Calculated properties

BeAl2Se4 (space group P-42m) by ensemble Monte Carlo (on r2SCAN's valleys corrected by HSE06) => electron velocity roll-off from the peak field Ep to 2E_p 14 %, electron vd,max 1.19 10⁷ cm/s, field required for 90% of maximum electron velocity 170 kV/cm, μe along the field (Monte Carlo) 150 cm2/V·s, average carrier energy for electrons under a 100 kV/cm applied field 0.066 eV, electron v_avg from x = 0 to 50 nm under an applied field of 100 kV/cm 0.82 10⁷ cm/s